Computed values

1. tetragonal S4 Se1 Zn5 [I$\bar{4}$m2], temperature: 300: PBEsol lattice thermal conductivity κ$_l$ parallel to c at room temperature from Boltzmann transport calculations with the PBEsol functional 15.35 W m-1 K-1
2. orthorhombic Cd3 Hg1 S4 [Pmn2$_1$], temperature: 300: PBEsol lattice thermal conductivity κ$_l$ parallel to c at room temperature from Boltzmann transport calculations with the PBEsol functional 2.62 W m-1 K-1
3. Mg2TeSe [R3m], temperature: 300: PBEsol lattice thermal conductivity κ$_l$ parallel to c at room temperature from Boltzmann transport calculations with the PBEsol functional 7.32 W m-1 K-1
4. rhombohedral La3 S6 Y1 [R$\bar{3}$], temperature: 300: PBEsol lattice thermal conductivity κ$_l$ parallel to c at room temperature from Boltzmann transport calculations with the PBEsol functional 2.81 W m-1 K-1
5. tetragonal Be4 Se1 Te3 [P$\bar{4}$m2], temperature: 300, grain: 20: PBEsol lattice thermal conductivity κ$_l$ parallel to c at room temperature from Boltzmann transport calculations with the PBEsol functional 35.45 W m-1 K-1
6. rhombohedral Ca3 Ge1 N3 [R$\bar{3}$], temperature: 300: PBEsol lattice thermal conductivity κ$_l$ parallel to c at room temperature from Boltzmann transport calculations with the PBEsol functional 5.81 W m-1 K-1
7. delafossite CuGaO$_2$, temperature: 300: PBEsol lattice thermal conductivity κ$_l$ parallel to c at room temperature from Boltzmann transport calculations with the PBEsol functional 38.59 W m-1 K-1
8. triclinic Bi1 O4 Ti1 [P$\bar{1}$], temperature: 300: PBEsol lattice thermal conductivity κ$_l$ parallel to c at room temperature from Boltzmann transport calculations with the PBEsol functional 2.64 W m-1 K-1
9. KGe3As3 [Pnma], temperature: 300: PBEsol lattice thermal conductivity κ$_l$ parallel to c at room temperature from Boltzmann transport calculations with the PBEsol functional 0.32 W m-1 K-1
10. monoclinic Ga4 O8 Ti1 [C2/m], temperature: 300, grain: 20: PBEsol lattice thermal conductivity κ$_l$ parallel to c at room temperature from Boltzmann transport calculations with the PBEsol functional 6.38 W m-1 K-1